Simulation summary

[rev-vdW-DF2] Hf-Al compound Hf₂Al₃ in Fdd2: average volume per atom = 18.0 Å3/atom
[rev-vdW-DF2//r2SCAN+rVV10] OH-terminated amorphous SiO₂ (4.1 OH nm⁻²), etch step (*O)SiF3 + HBr(g) → *OH + SiBrF3(g) (HBr breaking the last Si-O back bond; once the site has reacted with 2 HF), surface Si with pre-reaction bonds to F of 1.56, 1.57 and 1.57 Å and to O of 1.60 Å, of which the 1.60 Å one breaks, lateral cell area 1.45 nm² (remark: not checked against measurements; a better way to the gas may need less; one patch of a glass that a learned potential made; one site of one small amorphous model; the surface is metastable, as it has a lower form): energy required to desorb the volatile reaction product = 0.36 eV
[RPBE ΔSCF on r2SCAN+rVV10 geometries] clean Rh(111) surface, O atom (in CO; bonded to C) of reacted Co(CO)3(NO) (split into C2CoNO3 (on Rh) and CO (on Rh)), θ = 1.01 nm⁻² (remark: not checked against measurements; other products may be lower): O 1s XPS chemical shift referenced to O bonded to C in the free Co(CO)₃(NO) molecule after addition of the adsorbate-free surface's work function = -4.54 eV
[DFT-HSE06] O vacancy with added NH near the interface of amorphous HfO₂ on amorphous In₂O₃, in the amorphous HfO₂, 1.0 Å away from interface 1 (remark: one site in one model; a lower structure may be missing; not checked against measurements): energy needed to detach the bound NH as a free radical when the Fermi level lies at the conduction band minimum (CBM) of amorphous In₂O₃ = 3.33 eV
[DFT-r2SCAN] amorphous InGaZnO₄ with a low mass density of 5.24 g cm⁻³, In atom (bonded to 6 O; 2.68 Å from the defect) at interstitial H (charge +1; as a hydroxyl; nearest metals In at 2.6 Å, In at 2.7 Å, In at 2.7 Å, Zn at 2.7 Å and Zn at 3.6 Å) (remark: not checked against measurements; a learned potential made the glass; without the cell's charged background, about 0.2 eV higher per unit of positive charge; with the core hole its sign may differ): initial-state chemical shift of the In 1s binding energy from its mean in the defect-free film = 0.16 eV, defect-induced initial-state shift in the In 1s binding energy of the same atom = 0.45 eV
[r2SCAN with half a core hole] amorphous In-Zn oxide (In:Zn = 1:3), O atom (neighbours Zn at 1.85 Å (which has 4 O), Zn at 1.86 Å (4 O), In at 2.02 Å (6 O); 3.45 Å from the defect) at an O vacancy (charge +2; the missing O was bonded to 4 Zn; nearest metals Zn at 2.4 Å, Zn at 2.5 Å, Zn at 2.6 Å, Zn at 2.6 Å and Zn at 3.3 Å), 1 eV broadening, energy scale calibrated to ZnO's measured peak (remark: such values missed their lab check; a learned potential made the glass; includes a lasting rearrangement of the glass): onset energy of the oxygen K-edge NEXAFS spectrum at the 0.25 Mb level = 531.29 eV, normalized first moment of the O K-edge XAS spectrum over 528–548 eV = 539.09 eV, 1st peak energy in O K-XANES (of 4 peaks) = 534.4 eV, absorption peak position E_peak at the O K edge (peak 2 of 4) = 536.5 eV, energy of the 3rd of 4 absorption maxima at the oxygen K edge = 539.3 eV, 4th peak energy in O K-XANES (of 4 peaks) = 543.3 eV
[PBEsol ΔSCF on r2SCAN+rVV10 geometries] clean Mo(110) surface, C atom (bonded to 3 C and Ru; one of 2 alike) of intact adsorbed tricarbonyl(2,3-dimethylbutadiene)ruthenium, θ = 0.89 nm⁻² (remark: not checked against measurements; at best metastable, as a reacted form is lower; a charge-transfer final state, so the main line may lie higher): core-level C 1s binding-energy shift (relative to C bonded to 3 C and Ru in gaseous Ru(dmbd)(CO)3, after adding the adsorbate-free surface's work function) = -1.36 eV
[HSE06 on r2SCAN+rVV10 geometries] anatase-type TiO₂ with Ge occupying 2 of the Ti sites in 8 formula units, one special quasirandom structure, stress-free, space group C2/m (remark: not checked against measurements): calculated energy gap = 3.74 eV
[DFT-r2SCAN] self-trapped holes (a peroxide at charge +2) in amorphous In-Ga-Zn oxide (In:Ga:Zn = 10:1:1), on atoms within a few Å of an O site at the top of the valence band, originally bonded to Zn at 1.91 Å, In at 2.09 Å, In at 2.11 Å (remark: a learned potential made the glass; not checked against measurements, and a related check on crystals missed; one site in one model; the holes would rather be in the valence band): (+2/0) charge transition level below the CBM = 1.03 eV, (+2/0) charge transition level above the VBM = -0.04 eV
[r2SCAN-D4//ωB97X-D3(BJ)] reaction InH₃(OH₂)(g) → InH₃(g) + H₂O(g) (remark: not checked against measurements): BDE(0 K) = 0.46 eV
[scalar-relativistic r2SCAN] Na + As system (two neutral atoms in free space), lowest unrestricted SCF solution located: S² expectation value at an internuclear distance of 0.5 Å = 0.00, S² expectation value at an internuclear distance of 0.6 Å = 0.70, S² expectation value at an internuclear distance of 0.7 Å = 0.00, S² expectation value at an internuclear distance of 0.8 Å = 0.00, S² expectation value at an internuclear distance of 0.9 Å = 0.00, S² expectation value at an internuclear distance of 1 Å = 0.00
[r2SCAN-D4//ωB97X-D3(BJ)] gas-phase dissociative ionization e⁻ + WCp(CO)2(NO) → W(CO)2(NO) + Cp⁺ + 2 e⁻ (remark: not checked against measurements): thermochemical reaction threshold ΔE(0 K) = 13.67 eV
[B2GP-PLYP-D3(BJ)//ωB97X-D3(BJ)] the gas-phase dissociative electron attachment e⁻ + CFBr2I → CFBrI + Br⁻ (remark: not checked against measurements): thermochemical reaction threshold ΔE(0 K) = -0.79 eV
[r2SCAN on r2SCAN+rVV10 geometries] hydrogenated amorphous silicon carbonitride (SiCN:H) with 39% H (modelled as Si36N22C28H54), reaction Si-H + HF → Si-F + H2 of one molecule with one Si-H bond, at one 1.49 Å bond picked as typical, with the attacked Si bonded to 1 H and 3 C, and the leaving H to 1 Si (remark: barely checked against measurements; the glass is a bond-switching model; probably about 0.2 eV too low, to judge by coupled cluster on molecules): transition state energy E_TS (referenced to the free gas and pristine glass) = 1.29 eV, ΔE‡ relative to the molecule's lowest minimum beside the bond = 1.58 eV
[r2SCAN-D4/SMD//B3LYP-D4] hydrolytic cleavage of the silicon–oxygen bond of the SiO₂ model compound Si(OSiH₃)₃-OSiH₃ by H₃O⁺ in aqueous acid, 1 M etchant, 3 more waters treated explicitly, associative channel (remark: this method missed its lab check; the vibrations don't confirm a saddle; probably too high, as the hydronium must stay beside the bond): ΔG of TS1 for Si-O bond formation at 25 °C with respect to the separate reactants = 98.8 kJ/mol
[DFT-r2SCAN] Cu in Fm3̄m, Al diffusing by the vacancy mechanism, replacing copper, with a copper-site vacancy as its partner: net atomic charge of Al from Bader analysis, lowest-energy state = 1.70 e, local magnetic moment on Al in the most stable configuration = 0.0 μB, relaxation volume Ω_rel of the lowest-energy state = -1.2 Å³, shortest Al–Cu interatomic distance in the most stable configuration = 2.51 Å